DFT results

hexagonal tantalum nitride (TaN) in P-62m, Br at an interstitial site (Br<sub>i</sub>), Br takes a site of N and pushes that atom out, under 1 bar each of HBr and H2, if no compound forms
functional: DFT (r2SCAN)
remark: not checked against measurements; the small cell strains the interstitial, raising its energy
base-10 logarithm of the solid solubility of bromine at 100 °C in atoms per matrix atom: -136.3
base-10 logarithm of the solid solubility of bromine at 400 °C in atoms per matrix atom: -78.1
base-10 logarithm of the solid solubility of bromine at 800 °C in atoms per matrix atom: -51.1

MeOH adsorbed on GaN(10-10), with one NH2 on each top Ga and one H on each top N, coverage 1.01 per nm², intact
functional: RPBE-D3//r2SCAN+rVV10
remark: not checked against measurements
adsorption energy, negative when adsorption is favourable: -0.59 eV

tungsten disulfide (WS<sub>2</sub>), primary S recoil, 2H polytype, bonded to 3 W, 150-atom cell at 0 K, at r2SCAN+rVV10's lattice, kicked along [-0.11 -0.89 1 -0.55], 104° from pointing at a bonded neighbour, on a line that passes 1.1 Å from the S atom 4.7 Å ahead, one trajectory after a recoil of 15.7 eV
functional: RPBE on r2SCAN geometries
remark: not checked against measurements
total formation energy of the relaxed residual defects: 6.94 eV

forward step from cyclo[CH<sub>2</sub>CH<sub>2</sub>CH<sub>2</sub>CH<sub>2</sub>CH]* to cyclo[CH<sub>2</sub>CH<sub>2</sub>CH<sub>2</sub>CHCH]* + H* on the Al/Cu-terminated (101) surface of θ-CuAl<sub>2</sub>
functional: harmonic transition-state theory on rev-vdW-DF2
remark: this method missed its lab check on barriers
decadic logarithm of the forward rate coefficient in s⁻¹ at 200 °C: 2.6
decadic logarithm of the forward rate coefficient in s⁻¹ at 300 °C: 4.4
decadic logarithm of the forward rate coefficient in s⁻¹ at 400 °C: 5.6
common logarithm of the rate constant of the back reaction in s⁻¹ per site, at 300 °C and unit coverages: 7.2